DFT results

intermediate species in the vapor-phase ligand exchange of VCl4 with AlH(CH3)2 producing VHCl3 and Al(CH3)2Cl, doublet, old and new bonds both present by ωB97X-D3(BJ) -> r(Al–Cl) for the bond made in the reaction 2.22 Å, bond order (Mayer) of the Al–Cl bond formed on going from reactants to products 0.71
protolytic elimination of HCl from AlCl3 + PH3 to form Al(PH2)Cl2 in the gas phase by ωB97X-D3(BJ) -> length of the reacting Al–Cl bond in the first reactant 2.07 Å, first-reactant Mayer bond order for the Al–Cl bond that undergoes reaction 1.27, Al Hirshfeld charge (first reactant) 0.54 e, separation between the H and P atoms of the second reactant's reacting bond 1.42 Å, BO_Mayer(H–P) of the reacting bond in reactant 2 0.98
reactant complex (RC) for the ligand-exchange reaction MoO2(CH3)Cl + Al(CH3)3 → MoO2(CH3)2 + Al(CH3)2Cl in the gas phase, multiplicity = 1 by ωB97X-D3(BJ) -> r(Al–Cl) for the bond made in the reaction 4.34 Å, bond order (Mayer) of the Al–Cl bond formed on going from reactants to products 0.00
reactant complex (RC) for the ligand-exchange reaction AlHCl2 + BH3 → AlH2Cl + BH2Cl in the gas phase, multiplicity = 1 by ωB97X-D3(BJ) -> aluminum–chlorine distance for the bond that the reaction cleaves 2.07 Å, MBO of the Al–Cl bond that breaks in the reaction 1.26, boron–hydrogen distance for the bond that the reaction cleaves 1.29 Å, MBO of the B–H bond that breaks in the reaction 0.50, r(Al–H) for the bond made in the reaction 1.73 Å, bond order (Mayer) of the Al–H bond formed on going from reactants to products 0.45